crystal	space group	theory	⟨ħω_p⟩ [eV]
ScB₃	P6/mmm	r2SCAN, from the Fermi surface	3.27